Simulation summary

Pd3Bi2Sb2 (space group #12) by r2SCAN → imaginary part of the dielectric constant due to interband transitions at 0.5 eV 99, imaginary part of the dielectric constant due to interband transitions at 0.75 eV 70, imaginary part of the dielectric constant due to interband transitions at 1 eV 53, imaginary part of the dielectric constant due to interband transitions at 1.25 eV 36, imaginary part of the dielectric constant due to interband transitions at 1.5 eV 27, imaginary part of the dielectric constant due to interband transitions at 2 eV 19
Ti2MoAl (space group #123) by r2SCAN → imaginary part of the dielectric constant due to interband transitions at 0.5 eV 45, imaginary part of the dielectric constant due to interband transitions at 0.75 eV 33, imaginary part of the dielectric constant due to interband transitions at 1 eV 27, imaginary part of the dielectric constant due to interband transitions at 1.25 eV 26, imaginary part of the dielectric constant due to interband transitions at 1.5 eV 28, imaginary part of the dielectric constant due to interband transitions at 2 eV 29
Mg5ZnSn4 (space group P4/mmm) by r2SCAN → imaginary part of the dielectric constant due to interband transitions at 3 eV 10, imaginary part of the dielectric constant due to interband transitions at 5 eV 1.5
LaAu6Al4 (space group #187) by r2SCAN → imaginary part of the dielectric constant due to interband transitions at 0.5 eV 79, imaginary part of the dielectric constant due to interband transitions at 0.75 eV 56, imaginary part of the dielectric constant due to interband transitions at 1 eV 38, imaginary part of the dielectric constant due to interband transitions at 1.25 eV 33, imaginary part of the dielectric constant due to interband transitions at 1.5 eV 30, imaginary part of the dielectric constant due to interband transitions at 2 eV 19
Sc3MoRu4 (space group #123) by r2SCAN → imaginary part of the dielectric constant due to interband transitions at 3 eV 21, imaginary part of the dielectric constant due to interband transitions at 5 eV 13
Sr2Pd6ZnB (space group R-3m) by r2SCAN → imaginary part of the dielectric constant due to interband transitions at 3 eV 11, imaginary part of the dielectric constant due to interband transitions at 5 eV 3.8
LaPdP (space group P63/mmc) by r2SCAN → imaginary part of the dielectric constant due to interband transitions at 0.5 eV 2.2, imaginary part of the dielectric constant due to interband transitions at 0.75 eV 1.7, imaginary part of the dielectric constant due to interband transitions at 1 eV 2.8, imaginary part of the dielectric constant due to interband transitions at 1.25 eV 5.9, imaginary part of the dielectric constant due to interband transitions at 1.5 eV 13, imaginary part of the dielectric constant due to interband transitions at 2 eV 22
BaIr2Sn2 (space group #129) by r2SCAN → imaginary part of the dielectric constant due to interband transitions at 0.5 eV 62, imaginary part of the dielectric constant due to interband transitions at 0.75 eV 46, imaginary part of the dielectric constant due to interband transitions at 1 eV 45, imaginary part of the dielectric constant due to interband transitions at 1.25 eV 31, imaginary part of the dielectric constant due to interband transitions at 1.5 eV 20, imaginary part of the dielectric constant due to interband transitions at 2 eV 15